Ba₂Ir₂BGe₂ in #12; r2SCAN; formation energy -0.72 eV/atom
Au2Cu2Sn in P4/mbm, (100) surface, 13.8 Å film; r2SCAN; density of states within about 0.2 eV of the Fermi level 0.319 states/eV per atom
HfNbCr₄ in #216, vanadium substitutional on Cr, substitution level 1/16; vdW-DF2; substitution energy -0.16 eV
Cs₂PbSn₂Te₄ in #12, (010) facet, thickness t = 8.8 Å; PET-MAD-S 1.6 (machine-learned potential); surface energy 0.24 J/m2
mitrofanovite Pt₃Te₄, Lu substitutional on Pt (Lu_Pt) (next to 6 Te), substitution level 1/21; r2SCAN; lattice constant a 4.008 Å; lattice constant c 38.10 Å; mean distance from the doped site to its 6 nearest neighbours 2.953 Å; change in volume per atom 3.259 %
In2AlAs2Sb in I-4m2; PET-OMat-S (machine-learned potential); formation energy -0.23 eV/atom
Cr2Rh3 in I4/mmm; HSE06; calculated band gap 0.00 eV
TaNb₃Ir₅ in #44; HSE06; volume 15.7 Å³/atom
In₃AlGaP₅ in #20; r2SCAN; calculated band gap 1.62 eV
Pt6AuCu5 in Immm; r2SCAN; volume 14.0 Å³/atom
MgSnGeO₃ in #8; r2SCAN; mean electron effective mass 0.58 m_e
MgCu₂SnSe₄ in #31, (110) facet, thickness t = 10.6 Å; HISS+SOC; ionization energy 5.81 eV